First-principles data

1. B2 nickel monoaluminide, Ge_Al, 1 in 16: LDA N(E) within ~0.4 eV of E_F 0.390 states/eV per atom
2. Li₂CSe₃ (P6₃/mcm), neutral Seᵢ, 36-atom cell: r²SCAN N(E) within ~0.4 eV of E_F 0.126 states/eV per atom
3. Ni₂ThGe₂ (I4/mmm), Sb_Ge, under +0.75% of biaxial strain in the (001) plane (on the ordered crystal's own axes), 25% Sb: AM05 N(E) within ~0.4 eV of E_F 0.498 states/eV per atom
4. Zr3CN (R3c), neutral N vacancy, 30-atom cell: PBE N(E) within ~0.4 eV of E_F 0.626 states/eV per atom
5. Mo₄TaSc (F4̄3m), neutral Mo_Ta, 24-atom cell: PBE N(E) within ~0.4 eV of E_F 0.590 states/eV per atom
6. Al₅Ta (P6₃22), Hg_Al (site 2 of 3), 3.33% Hg: PBE N(E) within ~0.4 eV of E_F 0.463 states/eV per atom
7. InPt₄La (I4̄m2), neutral V_In, under +1% of biaxial strain in the (001) plane, 24-atom cell: PBEsol N(E) within ~0.4 eV of E_F 0.430 states/eV per atom
8. NbTiO₄ (P4̄2₁m): PBE N(E) within ~0.4 eV of E_F 0.517 states/eV per atom
9. CSi₂ (P3̄m1), Sn_C, 1 in 8: SCAN N(E) within ~0.4 eV of E_F 0.172 states/eV per atom
10. PtIr (R3̄m), neutral V_Ir, 32-atom cell: LDA N(E) within ~0.4 eV of E_F 1.275 states/eV per atom
11. Nb2CAs MAX phase (P63/mmc): r²SCAN N(E) within ~0.4 eV of E_F 0.330 states/eV per atom
12. BaPtSi3 (I4mm), Sr substituting for Ba, 1 in 5: LDA N(E) within ~0.4 eV of E_F 0.324 states/eV per atom
13. WSiC₂ (P3m1), neutral V_C (next to 4 W), 32-atom cell: revTPSS N(E) within ~0.4 eV of E_F 0.294 states/eV per atom
14. Au3Ag3In2 (P2), neutral Ag-on-Au antisite (next to 6 Ag and 6 Au), 32-atom cell: optB88-vdW N(E) within ~0.4 eV of E_F 0.296 states/eV per atom
15. Na3AgIn2 (Fd-3m), Au substituting for Ag, 1 in 4: rev-vdW-DF2 N(E) within ~0.4 eV of E_F 0.343 states/eV per atom
16. ordered Zr₀.₅Ti₀.₅As (P6̄m2), Sn_As (next to 6 Zr), 1 in 16: WC N(E) within ~0.4 eV of E_F 0.448 states/eV per atom
17. Zr₃Hf₃CN₅ (P2/m): r²SCAN N(E) within ~0.4 eV of E_F 0.278 states/eV per atom
18. SnSi₂Ge₃ (P3m1): LDA+SOC N(E) within ~0.4 eV of E_F 0.098 states/eV per atom
19. hcp zinc metal (P6₃/mmc): r²SCAN N(E) within ~0.4 eV of E_F 0.180 states/eV per atom
20. ordered Sn₀.₂₅Si₀.₇₅ (R3̄m): LDA N(E) within ~0.4 eV of E_F 0.102 states/eV per atom
21. MoTiSe₄ (P6̄m2): r²SCAN+D3(BJ) N(E) within ~0.4 eV of E_F 0.266 states/eV per atom
22. ordered Hf₀.₂Zr₀.₈N (R3̄m): rev-vdW-DF2 N(E) within ~0.4 eV of E_F 0.321 states/eV per atom
23. Co₃Fe₂Ru (P4/mmm): PBEsol N(E) within ~0.4 eV of E_F 1.177 states/eV per atom, spin polarisation of the electronic states near the Fermi level -27.52 %, largest local magnetic moment (spin contribution) 2.645 Bohr magnetons
24. NbPdSi (Pnma), Ni substituting for Pd, 12.5% Ni: PBEsol N(E) within ~0.4 eV of E_F 0.572 states/eV per atom
25. Au (Im-3m): PBE N(E) within ~0.4 eV of E_F 0.312 states/eV per atom
26. tungsten digermanide (WGe₂) (I4/mmm), neutral Bᵢ, 27-atom cell: PBEsol N(E) within ~0.4 eV of E_F 0.274 states/eV per atom
27. Ni₃Pt₃Ge₂Si (Pm): r²SCAN N(E) within ~0.4 eV of E_F 0.256 states/eV per atom
28. TiHf₂CN₂ (P3m1), Si_C, 1 in 4: r²SCAN N(E) within ~0.4 eV of E_F 0.280 states/eV per atom
29. orthorhombic CuSrO₂: r²SCAN N(E) within ~0.4 eV of E_F 0.168 states/eV per atom
30. CaNa₄CS (P6̄m2): LDA N(E) within ~0.4 eV of E_F 0.148 states/eV per atom
31. MoWNbSi₆ (Imm2), neutral Nᵢ, 27-atom cell: PBE N(E) within ~0.4 eV of E_F 0.222 states/eV per atom
32. NiMnGe (P6₃/mmc), under -2% of biaxial strain in the (0001) plane (on the ordered crystal's own axes): PBE N(E) within ~0.4 eV of E_F 0.663 states/eV per atom, spin polarisation of the electronic states near the Fermi level -15.86 %, largest local magnetic moment (spin contribution) 2.726 Bohr magnetons